First-principles data

vdW-DF2 run on AlNbO4 [P-4m2] (remark: doubtful) finished: hole mass (harmonic mean over directions) = 1.135 m_e
GGA-PBE run on SnMg2GeO6 [R3] finished: hole mass (harmonic mean over directions) = 1.981 m_e
PBE+D3 run on Bi2S3, sheet, +1.5% uniaxial strain along a shortest lattice vector (remark: doubtful) finished: hole mass (harmonic mean over directions) = 1.637 m_e
GGA-PBE run on ordered Sn0.5Si0.5O2 [P-421m], +1.5% (001) biaxial strain finished: hole mass (harmonic mean over directions) = 1.646 m_e, energy relative to the unstrained cell = 3.947 meV/atom, mean in-plane stress, positive in tension = 4.334 GPa
PBEsol+D3(BJ) run on Bi2Te2Se, sheet finished: hole mass (harmonic mean over directions) = 0.312 m_e
GGA-PBEsol run on LuLaMgO4 [I4mm], pressure: 3 GPa (remark: doubtful) finished: hole mass (harmonic mean over directions) = 2.235 m_e
GGA-PBEsol run on Ti2ZrPb3O9 [Pm], ε_[010] = -0.5%, uniaxial (remark: doubtful) finished: hole mass (harmonic mean over directions) = 0.514 m_e
GGA-PBE run on ZrBi2PbO6 [R32] finished: hole mass (harmonic mean over directions) = 0.629 m_e
r2SCAN+D4 run on B2NP [Amm2], pressure: 1 GPa (remark: doubtful) finished: hole mass (harmonic mean over directions) = 0.449 m_e
GGA-PBEsol run on TiZrPb2O6 [P4/mmm] finished: hole mass (harmonic mean over directions) = 0.431 m_e
vdW-DF-cx run on Zn4HfGeSi2N8 [P1] (remark: doubtful) finished: hole mass (harmonic mean over directions) = 1.786 m_e
PBE+D3(BJ) run on TiPb9O11 [P4], -0.75% (001) biaxial strain finished: hole mass (harmonic mean over directions) = 1.627 m_e, energy relative to the unstrained cell = 0.468 meV/atom, mean in-plane stress, positive in tension = -0.684 GPa
PW91 run on wurtzite AlN, -0.5% (10-10) biaxial strain finished: hole mass (harmonic mean over directions) = 0.663 m_e, energy relative to the unstrained cell = 0.692 meV/atom, mean in-plane stress, positive in tension = -2.001 GPa
r2SCAN+D3(BJ) run on beta-SiBr4, ε_[001] = +1.5%, uniaxial finished: hole mass (harmonic mean over directions) = 2.334 m_e
GLLB-SC run on Al3As2PO12 [C2], +1.6% uniaxial strain along [001] (remark: doubtful) finished: hole mass (harmonic mean over directions) = 8.688 m_e
r²SCAN run on Sr2TiPbO6 [Fm-3m] (remark: doubtful) finished: hole mass (harmonic mean over directions) = 1.176 m_e
r²SCAN run on Ba2ZrTiO6 [P4/mmm], +2% uniaxial strain along [001] (remark: doubtful) finished: hole mass (harmonic mean over directions) = 1.332 m_e
r²SCAN run on In2Li2SeS3 [C2] finished: hole mass (harmonic mean over directions) = 0.622 m_e, shear modulus (Hill average) = 17.18 GPa, Young's modulus (Hill average) = 44.91 GPa, Poisson's ratio (Hill average) = 0.307, longitudinal speed of sound in a polycrystal = 4.098 km/s
GGA-PBEsol run on PbCs2GeI6 [Fm-3m], +2% (001) biaxial strain finished: hole mass (harmonic mean over directions) = 0.087 m_e, energy relative to the unstrained cell = 5.175 meV/atom, mean in-plane stress, positive in tension = 0.891 GPa
RPBE run on TiSrO3 [Pnma], in the SrHfO3 lattice (remark: doubtful) finished: hole mass (harmonic mean over directions) = 1.291 m_e
AM05 run on InB2AlP4 [Amm2], +2% uniaxial strain along [001], other dimensions held (remark: doubtful: the gap is so narrow that the bands may be inverted) finished: hole mass (harmonic mean over directions) = 0.270 m_e
r²SCAN run on InAlO3 [R3] (remark: doubtful) finished: hole mass (harmonic mean over directions) = 3.337 m_e
PBE+D3(BJ) run on ScBN2 [R3] finished: hole mass (harmonic mean over directions) = 1.800 m_e
LDA+U run on ordered Hf0.5Ti0.5O2 [Pc] (remark: doubtful) finished: hole mass (harmonic mean over directions) = 2.721 m_e
GGA-PBEsol run on cubic PbCsCl3 finished: hole mass (harmonic mean over directions) = 0.169 m_e
GGA-PBE run on CdMg5O6 [C2/m], +0.75% (001) biaxial strain finished: hole mass (harmonic mean over directions) = 1.320 m_e
r²SCAN run on VTaO5 [P21/m] finished: hole mass (harmonic mean over directions) = 2.421 m_e
PBE+D4 run on 2H-AlP finished: hole mass (harmonic mean over directions) = 0.446 m_e, shear modulus (Hill average) = 47.20 GPa, Young's modulus (Hill average) = 120.0 GPa, elastic constant C11 = 157.2 GPa, elastic constant C12 = 60.38 GPa
GGA-PBEsol run on HfO2 [P42/nmc] (remark: doubtful) finished: hole mass (harmonic mean over directions) = 1.264 m_e
SCAN run on ordered Al0.75In0.25N [Pm-3m], ε_[110] = -1%, uniaxial (remark: doubtful) finished: hole mass (harmonic mean over directions) = 0.413 m_e
r²SCAN run on Na4GeO3 [Cc] finished: hole mass (harmonic mean over directions) = 1.859 m_e
MS2 run on InAlPAs [Pmm2], +2% uniaxial strain along [100], other dimensions held finished: hole mass (harmonic mean over directions) = 0.222 m_e